Simulation summary

PtNiZn3 (C2/c) by PBEsol → electronic DOS in a window of about ±0.2 eV centered on the Fermi energy 0.302 states/eV per atom, Voigt–Reuss–Hill shear modulus 55.16 GPa, polycrystalline Young's modulus (Hill) 149.0 GPa, ν (Hill average) 0.350, longitudinal acoustic velocity (polycrystalline average) 4.559 km s⁻¹, transverse wave speed c_T in a polycrystalline solid 2.188 km s⁻¹
Pb5Sn2S5Se2 (Cm), neutral Se antisite on the S site (site 2 of 5), 42-atom supercell, elemental reference states by PBEsol → defect formation enthalpy ΔH_f 0.09 eV
ZnSnSiO5 (Amm2), neutral Zn vacancy (2-fold site), 48-atom supercell, elemental reference states by r2SCAN (remark: doubtful: it includes the strain energy of another functional's geometry) → defect formation enthalpy ΔH_f 4.74 eV
Sr4Ir2CdIn3 (Cm) by r2SCAN → electronic DOS in a window of about ±0.4 eV centered on the Fermi energy 0.603 states/eV per atom, energy of mixing ΔE_mix (reference states: Sr2IrCd2 and Sr2IrIn2, both in space group C2/m) 11.45 meV atom⁻¹
In2SeS (P-6m2), P substitutional on Se, 12.5% P doping by r2SCAN+rVV10 (remark: doubtful: the moment doesn't fit the electron count, so bands are partly filled on this k-mesh) → net spin magnetic moment per cell 0.781 μB, highest spin magnetic moment among all atomic sites 0.134 μB
PbCd5Se6 (R3), neutral Se vacancy (site 3 of 4), 24-atom supercell, elemental reference states by HSE06 → defect formation enthalpy ΔH_f 2.69 eV
Al5In2GaSb4As4 (P1) by LDA (remark: doubtful: it includes the strain energy of another functional's geometry) → formation energy from the elements -0.06 eV per atom
(110) CoAg3Zn4 surface (P4/mmm), 10.1-Å-thick slab by r2SCAN → average nearest-neighbor distance 2.618 angstrom, film thickness (nucleus to nucleus) 8.195 angstrom, minimum nearest-neighbour distance 2.384 angstrom
Ga4AlAs5 (I-4) by HSE06 → calculated smallest valence-to-conduction band gap at the same k-point 1.590 eV; vs experiment: Al0.2Ga0.8As (alloy, F-43m): band gap = 1.7 eV (film, host layers of quantum well solar cell)
(100) Rb2MnHgCl6 surface (Fm-3m), 7.2-Å-thick slab by r2SCAN (remark: not the ground state; doubtful: the run may have ended in a false, metastable or unconverged electronic or spin state) → CBM depth below vacuum 5.45 eV
CsK2Li3Se3O12 (Imm2) by HSE06 → average volume per atom 18.8 Å^3/atom
Ca4Mg (P-42_1c) by MEAM (force field) → average volume per atom 39.9 Å^3/atom
Fe15Ni (Pm-3m), Co substitutional on Fe (site 4 of 4), 1 of 30 replaced by OFR2 (remark: doubtful: it includes the strain energy of another functional's geometry) → ΔE_sub -0.27 eV
laitakarite (Bi4Se3), Lu substitutional on Bi (3-fold site), 1 of 16 replaced by optB88-vdW → ΔE_sub -0.69 eV
hexagonal lanthanum(III) oxide (P-3m1), Ge substitutional on O (6-fold site), 1 of 18 replaced by r2SCAN (remark: doubtful: two programs disagree under PBEsol) → highest spin magnetic moment among all atomic sites 0.657 μB
SrLaCu2Sb2 (P-3m1), (11-20) surface, 4.4 Å film by LDA → electronic DOS in a window of about ±0.2 eV centered on the Fermi energy 0.709 states/eV per atom
(101) Ta4Rh5In surface (P4/mmm), 8.5-Å-thick slab by HSE06 → work function 4.05 eV
Y4AgIn (P4/mmm) by PBEsol → min. optical phonon freq. at Γ (imag. as negative) 60.66 cm^-1
Mg3Ag12Al (P4/mmm), neutral Al antisite on the Mg site (site 2 of 2), 32-atom supercell, elemental reference states by rMS-RPBEl (remark: doubtful: it includes the strain energy of another functional's geometry) → defect formation enthalpy ΔH_f 0.32 eV
In4GaAl3N8 (Pm), neutral Ga antisite on the In site (site 4 of 4), 32-atom supercell, elemental reference states by PET-OMat-S (machine-learned potential) → defect formation enthalpy ΔH_f -1.30 eV
Ti2InS (R3m), neutral In vacancy, supercell size: 28 atoms by HSE06 → electronic DOS in a window of about ±0.4 eV centered on the Fermi energy 0.593 states/eV per atom
Sc4Pb5Ge3 (Cm) by HSE06 → average volume per atom 23.1 Å^3/atom
CrSb3S8 (R-3m), 2D sheet, thickness 1 layer by r2SCAN → work function 5.48 eV
Ba3Hf2O7 (I4/mmm), Y substituting for Ba (9-fold site), 1 in 6 by HSE06 (remark: doubtful: it includes the strain energy of another functional's geometry) → ΔE_sub 0.99 eV
Ba3ZrFe2O9 (P-3m1), S substitutional on O (next to 2 Fe), 3.7% S doping by r2SCAN (remark: doubtful: the cells may differ in a second way, such as a distortion that only some of them made, so their differences needn't come from the stated change) → highest spin magnetic moment among all atomic sites 3.534 μB
(100) TaNbSn surface (I4mm), 12.3-Å-thick slab by r2SCAN+SOC → work function 3.92 eV
(110) CoNi2Cu2Al5 surface (P4mm), 6.1-Å-thick slab by PBEsol (remark: doubtful) → electronic DOS in a window of about ±0.2 eV centered on the Fermi energy 0.500 states/eV per atom
paramontroseite vanadium(IV) oxide by PBEsol → electronic DOS in a window of about ±0.4 eV centered on the Fermi energy 0.512 states/eV per atom, near-E_F spin polarization 86.07 %, highest spin magnetic moment among all atomic sites 0.840 μB
Pt4AuZn10 (C2/m), neutral Zn interstitial, 45-atom supercell, elemental reference states by r2SCAN → defect formation enthalpy ΔH_f -0.58 eV
Mg2Cu3Ge (R-3m) by TM → electronic DOS in a window of about ±0.4 eV centered on the Fermi energy 0.265 states/eV per atom
LaCrCl3F3 (Fmm2) by PBEsol → magnetization M 0.38 μB per atom
CaAl2O4 (P21/m), H substituting for O (site 3 of 4), 1 in 16 by HSE06 → calculated max. energy gap near E_F 5.419 eV, calculated E_gap (HOMO-LUMO) 1.384 eV, net spin magnetic moment per cell 1 μB, highest spin magnetic moment among all atomic sites 0.083 μB